At the r2SCAN+rVV10 level, Na-B co-doped wurtzite ZnO with 8.33% Na and 8.33% B on the cation sites (cell and ions relaxed to zero stress, one Zn40Na4B4O48 SQS cell, single ferroelectric domain) (remark: not checked against measurements) shows an elastic constant C11 of 167 GPa, an elastic constant C12 of 101 GPa, an elastic constant C13 of 93 GPa, an elastic constant C33 of 175 GPa and an elastic constant C44 of 35 GPa. At the r2SCAN level, In-doped wurtzite ZnO with In on 8.33% of cation sites and charge-compensating vacancies on 4.17% of cation sites (cell and ions relaxed to zero stress, one Zn42In4O48 SQS cell, single ferroelectric domain) (remark: not checked against measurements) shows an elastic constant C11 of 182 GPa, an elastic constant C12 of 113 GPa, an elastic constant C13 of 92 GPa, an elastic constant C33 of 146 GPa and an elastic constant C44 of 36 GPa.